When the reaction Ti(cyclo[CCHCHCHCH])(N(CH3)2)3* → Ti(N(CH3)2)3* + cyclo[CCHCHCHCH]* on Si/Ti-terminated C54-TiSi2(131) (axes a < b < c) is calculated with harmonic transition-state theory on optB88-vdW//rev-vdW-DF2 (remark: the same calculation in rev-vdW-DF2 missed its lab check on barriers; an adsorbate's ring lies on the surface, and has nearly left its metal; the barrier may be too low, as DFT didn't follow the whole path), the log10 of the forward rate constant in s⁻¹ at 200 °C is 8.1, the log10 of the forward rate constant in s⁻¹ at 300 °C is 9.1 and the log10 of the forward rate constant in s⁻¹ at 400 °C is 9.8.
We ran HSE06-D3(BJ)//r²SCAN+rVV10 on the reaction O-SiH2(NEt2)* + H2O → O-SiH2(OH)* + HNEt2 (co-reactant's ligand exchange; following O-H* + SiH2(NEt2)2 → O-SiH2(NEt2)* + HNEt2; the grafted Si is bonded to one O of the surface) on hydroxylated monoclinic HfO2(-111), with 2.3 terminal OH and 2.3 bridging OH per nm² (1.31 nm² cell) (remark: r2SCAN+rVV10 missed its lab check on barriers; a higher saddle may lie on the way; the barrier may be largely the molecule's release from another site) and found that its surface reaction barrier from the adsorbed reactant, E_act is 0.99 eV, its transition-state energy relative to the separated reactants is -0.38 eV, its reverse activation energy from an intermediate is 0.42 eV and its overall activation energy, largest rise from any state to a later one, with desorption included is 1.03 eV.
We ran r²SCAN on B diffusion along the coherent interface of Rh(111) with Ru(0001) (matched at 1:1 surface cells, rotated by 0°, Ru strained by -0.6% and -0.6%) (remark: this method missed its lab check; an idealized interface) and found that its energy of substitutional B relative to the lowest-energy B configuration there is 1.28 eV and its relative energy of interstitial B, referenced to the most stable B state there is 0.00 eV.
When a 3-atom platinum nucleus on the clean RuAl(110) surface (adsorption only, no surface reaction) is calculated with RPBE (remark: the same calculation in r2SCAN+rVV10 missed its lab check), the ΔE(upright or heaped − flat-lying) is 1.51 eV.
When Tc incorporated on the Ti sublattice (TcTi) in antiferrodistortive O3SrTi (charge +2, spin 1/2, about C1 symmetry, nucleus: Tc with 6 O at 1.82 to 1.98 Å, part of the defect and with the most spin) is calculated with HSE (remark: some of the distortion may be the host's own), the local spin population from Voronoi analysis is 0.711 electrons, the net s-electron spin within the atom's projector augmented-wave sphere is 0.003 electrons, the integrated p spin density inside the atomic PAW sphere is 0.002 electrons, the d-orbital spin population in the atom's PAW sphere is 0.702 electrons and the Nf↑ − Nf↓ in the atom's PAW sphere is 0.001 electrons.
When Ag on Zr's site in amorphous Ni50Zr50 (mean over sites) is calculated with r²SCAN (remark: not checked against measurements; a learned potential made the glass; only 2 sites gave a value), the E_sub (vs. bulk Ag and bulk Zr) is 0.53 eV.
We ran rev-vdW-DF2 on the reaction Al(CH3CH(CH2)CH3)3I* + ZrI3* → Al(CH3CH(CH2)CH3)2I* + Zr(CH3CH(CH2)CH3)I3* on Al-terminated D023-ZrAl3(110) (remark: this method puts whole depositions too far uphill; an adsorbate has partly split) and found that its surface reaction energy ΔE, each adsorbate in its own cell is -0.51 eV.
When an O atom (bonded to 2 In and 2 Zn; 2.93 Å from the defect) at an O vacancy holding two H (charge 0; as two H on metals; the missing O was bonded to 3 In; nearest metals In at 2.0 Å, In at 2.3 Å, In at 2.5 Å, Zn at 2.9 Å and In at 3.4 Å) in amorphous indium zinc oxide with an atomic In:Zn ratio of 5:1 is calculated with HSE06 on r²SCAN geometries (remark: such values missed their lab check; a learned potential made the glass), the ¹⁷O C_Q is -0.99 MHz.